Within DFT-PBEsol, the band of the O-H stretch of weakly hydrogen-bonded OH bonded to Hf and Si (one mode per cell) at the reacting site after the step O-HfCl3* + H → O-HfCl2* + HCl (earlier: HfCl4 binds at O-H and loses Cl as HCl) on α-cristobalite SiO2(101) slab bearing 4.9 single silanols (≡Si-OH) per square nanometer of surface (in-plane cell area of 1.6 nm²) (remark: not checked against measurements; the product may have lower forms) is found to have an infrared intensity I_⊥ (per cell, field perpendicular to the surface plane) of 1.7 km/mol.